Computed values

* ordered Rb0.5K0.5InSbH [Pm]: HSE06 alloy formation enthalpy from the R3m parent compounds KInSbH and RbInSbH 0.452 meV atom⁻¹